## CsPdRbSe2 (Imm2)
r2SCAN+rVV10 results
energy separation ΔE to the next valence band: 0.36 eV

## AcOSbSe2 (P4/nmm)
r2SCAN+rVV10 results
energy separation ΔE to the next valence band: 0.00 eV

## Ag2Cl6KSc (R3)
r2SCAN+rVV10 results
energy separation ΔE to the next valence band: 0.00 eV

## Ga2O6SiSr (C2/c)
r2SCAN meta-GGA results
energy separation ΔE to the next valence band: 0.25 eV